compound, case, functional, remark, result
am-In₂O₃, "In atom (with a share of the trapped electrons; neighbours O at 2.13, 2.23, 2.27 and 2.31 Å; nearest metal In at 2.85 Å; 1.89 Å from the defect) at an O vacancy holding one H (charge -1; as H on metal; the missing O was bonded to 3 In; nearest metals In at 1.7 Å, In at 1.9 Å, In at 2.2 Å, In at 3.3 Å and In at 3.7 Å)", r2SCAN ΔSCF, "not checked against measurements; a learned potential made the glass; the structure isn't a minimum in HSE06; it may ionize in a larger cell; metals trap two of the electrons, and in HSE06 such forms are almost never as stable as charge +1; without the cell's charged background, about 0.2 eV higher per unit of positive charge", core-level In 3d binding-energy shift (relative to its element's mean in the defect-free film) -0.15 eV
reaction Rh(C2H4)2(Cp)* → Rh(cyclo[CCHCHCHCH])(C2H4)2* + H* on Rh(211) precovered with 7.9 NH per nm², surface cell area 1.78 nm², harmonic transition-state theory on RPBE//rev-vdW-DF2, "may be too fast, as any rise to the separated fragments isn't counted", "log10 of the reaction probability per collision from the gas (300 °C, if the layer doesn't block it) -20.6"